First-principles data

CuRhBaSb₂ (P4/nmm, no. 129) by DFT-r2SCAN → DOS(E_F) 0.59 per eV per atom
ReAg₃Br₆Cl₂ (C2/m, no. 12) by r²SCAN+rVV10 → DOS(E_F) 0.38 per eV per atom